Simulation summary

When La2O2Se [P-3m1] is calculated with HSEsol, the theoretical direct band gap is 3.533 eV.
When tetragonal Cs2GeCl5I [No. 107] is calculated with r2SCAN+D3(BJ), the lowest Γ-point phonon frequency excluding acoustic modes (imaginary reported as negative) is 43.66 cm⁻¹, the average high-frequency dielectric constant is 3.184 and the direction-averaged n(0) is 1.784.
We ran BEEF-vdW on LiO8 [P-1] and found that its cell volume per atom is 12 Å^3/atom.
When hexagonal Na2SeS [No. 186] is calculated with OFR2, the electron effective mass m* is 0.40 m₀.